* Nb2V3Si (#166): DFT-r2SCAN interband ε2 (0.5 eV) 115, interband ε2 (0.75 eV) 64, interband ε2 (1 eV) 36, interband ε2 (1.25 eV) 38, interband ε2 (1.5 eV) 33, interband ε2 (2 eV) 35
* MgPt3Ga3 (R-3): DFT-r2SCAN interband ε2 (3 eV) 15, interband ε2 (5 eV) 7.3
* BaIrCu2 (R3m): DFT-r2SCAN interband ε2 (3 eV) 10, interband ε2 (5 eV) 4.8
* Hf5Al11 (P4mm): DFT-r2SCAN interband ε2 (3 eV) 19, interband ε2 (5 eV) 12
* LaPtGe (#44): DFT-r2SCAN interband ε2 (0.5 eV) 22, interband ε2 (0.75 eV) 30, interband ε2 (1 eV) 22, interband ε2 (1.25 eV) 25, interband ε2 (1.5 eV) 20, interband ε2 (2 eV) 15
* Ba2AgGa (R3m): r2SCAN+rVV10 interband ε2 (3 eV) 3.4, interband ε2 (5 eV) 3.3
* Ca2PdSn2 (#127): DFT-r2SCAN interband ε2 (3 eV) 7.1, interband ε2 (5 eV) 6.2
* Ti2MoC2 (C2/m): DFT-r2SCAN interband ε2 (0.5 eV) 69, interband ε2 (0.75 eV) 43, interband ε2 (1 eV) 34, interband ε2 (1.25 eV) 25, interband ε2 (1.5 eV) 23, interband ε2 (2 eV) 18